Computed values

Q: What does hybrid DFT (HSE06) give for RbInI4O12 (space group C2) (-0.5% biaxial strain in the (001) plane)?
A: The calculated band gap Eg is 4.55 eV.

Task: estimate the BEEF-vdW result for HfTi2Te6 (space group P-31m) (P-31m order with 33% unlike pairs).
Answer: density of electronic states g(E) within roughly 0.4 eV on either side of the Fermi level 0.504 states/eV per atom and energy measured from that of the P-31m ordering with an unlike-pair fraction of 67% -0.308 meV per atom

Q: What does DFT (r2SCAN) give for C1 Hf2 S1 (space group #194) (at the lattice parameters of Hf2CSe)?
A: The elastic constant C33 is 287.9 GPa, the elastic constant C44 is 108.3 GPa, the Poisson's ratio (Voigt–Reuss–Hill average) is 0.182, the vL (polycrystal) is 5.178 km s⁻¹, the polycrystalline shear wave velocity is 3.229 km s⁻¹ and the Debye temperature (elastic) is 422.4 K.

Q: What does DD-r2SCANH give for Hf1 Mn1 O9 Sr3 Ti1 (space group #156) (at the lattice parameters of Ba3HfTiMnO9)?
A: The largest local magnetic moment (spin contribution) is 2.955 Bohr magnetons.